Calculated properties

We ran DFT (r2SCAN) on the (001) surface of zirconium digermanide [Cmcm, #63] (top layer ZrGe<sub>2</sub>, then ZrGe<sub>2</sub>) and found that its workfunction is 4.25 eV.
We ran r²SCAN+rVV10 on the (1-10) surface of C8H8NO9Pr [P-1] (ending in half a plane of H over C, H, HO, 2 H, CO, C and CHO3) and found that its workfunction is 2.73 eV.
When the (001) surface of FeMnSi<sub>2</sub> [P2<sub>1</sub>, #4] (top layer Fe, then Si) is calculated with DFT (r2SCAN), the workfunction is 4.50 eV.
When the (01-12) surface of vanadium aluminium carbide [R3m, #160] (top layer V, then C, V and Al) is calculated with DFT (r2SCAN), the workfunction is 3.85 eV.
We ran DFT (r2SCAN) on the (211) surface of Mg10Ir19B16 [I-43m] (ending in B over B and Mg2Ir2) and found that its workfunction is 4.63 eV.
When the (11-21) surface of AsOsZr [P-62m, #189] (top layer OsAs, then Zr) is calculated with DFT (r2SCAN), the workfunction is 4.42 eV.
When the (103) surface of Li2LaTa2O7 [I4/mmm] (ending in half a plane of O over O and Li) is calculated with DFT (r2SCAN), the workfunction is 2.73 eV.
When the (110) surface of La<sub>2</sub>Rh<sub>3</sub>Sn<sub>5</sub> [Ibam, #72] (top layer La, then Rh) is calculated with DFT (r2SCAN), the workfunction is 3.41 eV.
When the (010) surface of CoIn<sub>2</sub> [P-1, #2] (top layer In, then Co) is calculated with DFT (r2SCAN), the workfunction is 4.24 eV.
When the (001) surface of In<sub>8</sub>La<sub>2</sub>Rh [P4/mmm, #123] (top layer 2 In, then LaIn) is calculated with DFT (r2SCAN), the workfunction is 4.19 eV.
We ran DFT (r2SCAN) on the (010) surface of RhY<sub>3</sub> [Pnma, #62] (top layer Y, then YRh) and found that its workfunction is 2.86 eV.
We ran DFT (r2SCAN) on the (0001) surface of SmCrGe3 [P63/mmc] (ending in SmGe3 over Cr) and found that its workfunction is 4.10 eV.
When the (101) surface of N<sub>3</sub>YZr<sub>2</sub> [I4/mmm, #139] (top layer a half layer of N, then Zr, N and Y) is calculated with DFT (r2SCAN), the workfunction is 3.65 eV.
We ran DFT (r2SCAN) on the (101) surface of Ta2Si [I4/mcm] (ending in Ta over Si) and found that its workfunction is 3.98 eV.
When the (100) surface of Ag<sub>4</sub>Ba<sub>3</sub>Bi<sub>4</sub> [Immm, #71] (top layer Ag4Ba3Bi4, then Ag4Ba3Bi4) is calculated with r²SCAN+rVV10, the workfunction is 3.52 eV.
We ran DFT (r2SCAN) on the (021) surface of Ir<sub>3</sub>Si<sub>5</sub>Y<sub>2</sub> [Ibam, #72] (top layer Ir3Si5Y2, then Ir3Si5Y2) and found that its workfunction is 4.26 eV.
When the (10-10) surface of Li<sub>2</sub>NaO<sub>12</sub>Ru<sub>6</sub> [P-6, #174] (top layer O, then O and Ru) is calculated with DFT (r2SCAN), the workfunction is 5.09 eV.
When the (100) surface of ErIrGe2 [Immm] (ending in ErIrGe2 over ErIrGe2) is calculated with DFT (r2SCAN), the workfunction is 4.36 eV.
When the (100) surface of Sb<sub>2</sub>SiV<sub>4</sub> [I4/mcm, #140] (top layer V, then Sb) is calculated with DFT (r2SCAN), the workfunction is 4.43 eV.
We ran DFT (r2SCAN) on the (101) surface of Ge<sub>2</sub>Rh<sub>2</sub>Y [I4/mmm, #139] (top layer Rh, then Ge) and found that its workfunction is 4.79 eV.
We ran DFT (r2SCAN) on the (001) surface of AlPdTm [Pnma, #62] (top layer Tm, then Pd) and found that its workfunction is 3.40 eV.
We ran DFT (r2SCAN) on the (0001) surface of Ni<sub>12</sub>P<sub>7</sub>Y<sub>2</sub> [P-6, #174] (top layer YNi<sub>6</sub>P<sub>4</sub>, then YNi<sub>6</sub>P<sub>3</sub>) and found that its workfunction is 4.56 eV.
We ran DFT (r2SCAN) on the (100) surface of tau-B<sub>6</sub>Co<sub>21</sub>Nb<sub>2</sub> (top layer 4 Co, then 4 Co and Co<sub>5</sub>B<sub>4</sub>) and found that its workfunction is 4.44 eV.
When the (100) surface of N<sub>4</sub>OTi<sub>8</sub> [P-4m2, #115] (top layer Ti<sub>4</sub>N<sub>2</sub>, then Ti<sub>4</sub>ON<sub>2</sub>) is calculated with DFT (r2SCAN), the workfunction is 3.44 eV.